[DFT-r2SCAN] Bi2 O2 Sr2 Te3 (010) surface [#12], 6.4-Å-thick slab: surface energy γ = 0.7 J m⁻²
[DFT-r2SCAN] Pt3 U1 (0001) surface [#194], 9.9-Å-thick slab (remark: doubtful): surface energy γ = 1.4 J m⁻²
[DFT-PBEsol] Ni1 Ru1 Si2 Ta2 (11-20) surface [#160], 6.1-Å-thick slab: surface energy γ = 2.6 J m⁻²
[DFT-HSE06] Ir4 Mg1 (110) surface [#87], 12.9-Å-thick slab (remark: doubtful: it includes the strain energy of another functional's geometry): surface energy γ = 3.3 J m⁻²
[PET-OMat-S (machine-learned potential)] La2NiGaSi2 [Imm2], (010) surface, 6.3 Å film: surface energy γ = 1.2 J m⁻²
[HSEsol] germanium dioxide (010) surface [#33], 7.2-Å-thick slab (remark: doubtful: it includes the strain energy of another functional's geometry): surface energy γ = 1.6 J m⁻²
[HISS] magnesium metasilicate post-perovskite (110) surface [#63], 10.3-Å-thick slab (remark: doubtful: it includes the strain energy of another functional's geometry): surface energy γ = 1.6 J m⁻²
[MACE-MPA-0 (machine-learned potential)] yttrium niobate (010) surface [#13], 5.4-Å-thick slab: surface energy γ = 1.1 J m⁻²
[DFT-PBEsol] NaMn3O6 [C2/m], (010) surface, 16.9 Å film: surface energy γ = 1.3 J m⁻²
[DFT (LDA)] Ge1 Ni1 Ta1 (100) surface [#62], 9.3-Å-thick slab (remark: doubtful: it includes the strain energy of another functional's geometry): surface energy γ = 3.3 J m⁻²
[PET-OMat-S (machine-learned potential)] IrAl3 [P63/mmc], (0001) surface, 11.6 Å film: surface energy γ = 1.2 J m⁻²
[MEAM (force field)] Co1 Ni1 (001) surface [#12], 15.1-Å-thick slab: surface energy γ = 1.8 J m⁻²
[DFT-r2SCAN] marcasite-type ruthenium dinitride (100) surface, 4.1-Å-thick slab (remark: doubtful: it includes the strain energy of another functional's geometry): surface energy γ = 2.5 J m⁻²
[SevenNet-l3i5 (machine-learned potential)] Ga1 Pd1 Rh1 Zn1 (110) surface [#99], 10.7-Å-thick slab: surface energy γ = 1.1 J m⁻²
[DFT-PBEsol] Ge1 O1 Sc1 (100) surface [#129], 5.5-Å-thick slab: surface energy γ = 1.2 J m⁻²
[DFT-HSE06] Pd3 Se4 Tl2 (001) surface [#69], 12.0-Å-thick slab: surface energy γ = 0.1 J m⁻²
[DFT-PBEsol] Pt5 W1 Zn4 (110) surface [#123], 5.9-Å-thick slab: surface energy γ = 2.1 J m⁻²
[r2SCAN+rVV10] As1 Fe3 (0001) surface [#194], 6.3-Å-thick slab (remark: doubtful: it includes the strain energy of another functional's geometry): surface energy γ = 1.6 J m⁻²
[r2SCAN+rVV10] Rh3 Sn1 (100) surface [#139], 7.9-Å-thick slab (remark: doubtful: it includes the strain energy of another functional's geometry): surface energy γ = 2.2 J m⁻²
[DFT-r2SCAN] Nb2CSb [R-3m], (11-20) surface, 9.8 Å film: surface energy γ = 1.9 J m⁻²
[r2SCAN+D3(BJ)-ATM] Ag1 Cu9 (110) surface [#123], 5.5-Å-thick slab (remark: doubtful: it includes the strain energy of another functional's geometry): surface energy γ = 1.8 J m⁻²
[vdW-DF3-opt1] Ca5 Mg4 Sr1 (110) surface [#123], 11.1-Å-thick slab (remark: doubtful: it includes the strain energy of another functional's geometry): surface energy γ = 0.6 J m⁻²
[MACE-MPA-0+D3(BJ) (machine-learned potential)] BaSbO2Cl [Cmcm], (100) surface, 8.7 Å film: surface energy γ = 0.9 J m⁻²
[DFT-HSE06] NaC [Immm], (010) surface, 13.5 Å film: surface energy γ = 0.5 J m⁻²